- amorphous 2:3:1 indium-gallium-zinc oxide, 36 Ga atoms, defect-free, quenched sample 7: r2SCAN with semicore states (remark: such values missed their lab check; a learned potential made the glass) average absolute nuclear quadrupole coupling constant C_Q of ⁷¹Ga across all sites 19.3 MHz, mean absolute ⁷¹Ga quadrupolar coupling constant C_Q over the 28 sites coordinated by 4 O atoms 18.3 MHz, mean absolute ⁷¹Ga quadrupolar coupling constant C_Q over the 8 sites coordinated by 5 O atoms 23.0 MHz